| crystal | symmetry | functional | remark | theoretical lowest direct bandgap [eV] | expt. |
|---|---|---|---|---|---|
| 4H-silicon carbide | - | WC | - | 3.279 | SiC (3C, F-43m): smallest direct gap 6.0 eV (298 K) |
| MgNiTh2N4 | Pmm2 | HSE12s | doubtful | 1.736 | - |